Compound	Space group	System	Method	Result
Bi6O12W	R-3	shear strain of +4.5% between the [1-100] and [11-20] directions	r2SCAN	mean distance to the nearest neighbour 2.069 Å; shortest distance from Bi to its first shell of neighbours 2.142 Å; longest distance from Bi to its first shell of neighbours 3.024 Å
AgCo2Zr2	Immm	+1.5% biaxial strain parallel to (001), zero out-of-plane strain	r2SCAN	mean distance to the nearest neighbour 2.470 Å; shortest distance from Ag to its first shell of neighbours 2.678 Å; longest distance from Ag to its first shell of neighbours 2.678 Å
A15 GaV3	-	+3% biaxial strain parallel to (001), zero out-of-plane strain	PBEsol	mean distance to the nearest neighbour 2.425 Å; shortest distance from V to its first shell of neighbours 2.330 Å; longest distance from V to its first shell of neighbours 2.985 Å
B1 OSr	-	shear strain of +1.2% between the [001] and [110] directions	r2SCAN	mean distance to the nearest neighbour 2.585 Å; shortest distance from Sr to its first shell of neighbours 2.585 Å; longest distance from Sr to its first shell of neighbours 2.585 Å
AgCuTl2Te4	I-4	on the lattice of AgCuIn2Te4	r2SCAN	mean distance to the nearest neighbour 2.653 Å; mean distance from the Tl site to its 4 nearest neighbours 2.876 Å
IrMo	P4/mmm	cell parameters taken from VIr	r2SCAN	mean distance to the nearest neighbour 2.657 Å; mean distance from the Mo site to its 12 nearest neighbours 2.685 Å
AlIn4P3Sb2	Imm2	cell parameters taken from In4AlAs3Sb2	r2SCAN	mean distance to the nearest neighbour 2.657 Å; mean distance from the P site to its 4 nearest neighbours 2.619 Å
KCN	Pmmn	+4.5% shear strain between [001] and [100]	r2SCAN	mean distance to the nearest neighbour 1.730 Å; shortest distance from C to its first shell of neighbours 1.169 Å; longest distance from C to its first shell of neighbours 1.169 Å